monoclinic HSe₂Y (space group P2₁/m), isolated sheet, N = 2 layers by HLE17 → theoretical electronic band gap 2.32 eV
(0001) hexagonal Ru₃Ta surface (space group P6₃/mmc), t_film = 6.5 Å by v2-sregTM → mean density of states in a window of roughly ±0.2 eV centred on E_F 1.161 states/eV per atom
trigonal beryllium sulfide (space group P-3m1) by sX-LDA → theoretical electronic band gap 4.23 eV; vs experimental value: BeS (F-43m): band gap 5.5 eV
orthorhombic AlPdPt₂Ti₃Zn₂ (space group Amm2), Mn_{Ti} (site 1 of 2), 16.7% Mn doping by PBEsol+DMFT → largest paramagnetic-state d-shell local moment at long times 3.492 Bohr magnetons, maximum instantaneous local moment of a d shell 3.648 Bohr magnetons
(11-20) hexagonal Cu₂Ta surface (space group P6/mmm), t_film = 8.4 Å by r²SCAN+SOC → mean density of states in a window of roughly ±0.2 eV centred on E_F 0.767 states/eV per atom
Hf2TaSe4Te2 (space group P3m1), neutral Ta vacancy, 36-atom cell by SCAN+rVV10 → mean density of states in a window of roughly ±0.4 eV centred on E_F 0.249 states/eV per atom
cubic GaMnRuTa (space group F-43m), V_{Ta} (q = 0), 32-atom cell, μ_i = μ_i(pure element) by GAM (remark: doubtful: it includes the strain energy of another functional's geometry) → energy of formation 1.66 eV
monoclinic Cu₃LaP₂ (space group C2/m) by HISS → theoretical electronic band gap 0.00 eV
ScZrTaO6 (space group P42nm) by r2SCAN → ΔE_f -3.54 eV atom⁻¹
tetragonal GaScTa (space group P4/nmm), Si_{Ga}, 1/8 substitution by HSE06 → mean density of states in a window of roughly ±0.4 eV centred on E_F 0.392 states/eV per atom
monoclinic CPRu₂Y (space group C2/c), Ca_{Y}, 1/6 substitution by HSE06 → mean density of states in a window of roughly ±0.4 eV centred on E_F 0.293 states/eV per atom
MoSSe (space group Pnnm), sheet, 1 layer by r²SCAN+D3(BJ) → ionization potential (IP) 5.80 eV